First-principles data

According to r2SCAN, wurtzite GaN co-doped with Zn (12.5% of cation sites) and Si (12.5% of cation sites) (zero stress, one Ga36Zn6Si6N48 special quasirandom structure (SQS), single-domain) (remark: the same calculation in r2SCAN+rVV10 missed its lab check) has a piezoelectric constant d33 of 2.4 pm/V, a piezoelectric constant d31 of -1.3 pm/V, a piezoelectric constant d15 of -2.9 pm/V and a piezoelectric constant d33,f of a clamped film (along c) of 1.71 pm/V.